DFT results

With MVS, we obtain for a S substitutional on O (S_O) (site 3 of 3) in LaFe₃B₄O₁₂ in R32 (4.17% S-doped) (remark: not the ground state) a M_tot per cell of 30 μ_B and a maximum site-projected spin moment of 4.219 μ_B.

With HSE06, we obtain for Pb₆S₂TeSe₃ in Cm (remark: doubtful: it includes the strain energy of another functional's geometry) an alloy formation enthalpy from the P-3m1 parent compounds Pb₃STe₂ and Pb₃SSe₂ of 6.483 meV per atom.

With r2SCAN, we obtain for a Ge substitutional on Al (Ge_Al) (site 1 of 5) in ScAl₅N₆ in P3m1 (1/20 substitution) a substitution energy of 4.2 eV.

Calculations on a 2D sheet of VSb₃Se₈ in R-3m (1-layer) with rVV10 yield a cleavage energy E_cl of 0.4 J/m^2.